{"formula": "TaFe4Rh", "sg": "F-43m", "xc": "DFT-PBEsol", "lattice constant a [Å]": 6.621}
{"formula": "chalcopyrite ZnGeP2", "sg": "I-42d", "xc": "DFT (r2SCAN)", "lattice constant a [Å]": 5.447, "lattice constant c [Å]": 10.73, "density [g/cm³]": 4.172, "mean distance to the nearest neighbour [Å]": 2.340, "mean distance from P to its 4 nearest neighbours [Å]": 2.347, "measured": "a = 5.463, c = 10.74 Å (chalcopyrite, 298 K), density = 4.17 g/cm³ (chalcopyrite)"}